First-principles data

Formula & Space group & Theory & Result \\
\hline
MoSi$_2$Zr & Pmm2, #25 & PET-OMAD-S (machine-learned potential) & volume 16 Å³ per atom \\
BMg$_2$N$_3$Zn & P6$_3$/mmc, #194 & PBEsol & hole mass (harmonic mean over directions) 0.436 m_e; shear modulus (Hill average) 39.54 GPa; Young's modulus (Hill average) 106.6 GPa; elastic constant C11 185.7 GPa; elastic constant C12 96.58 GPa \\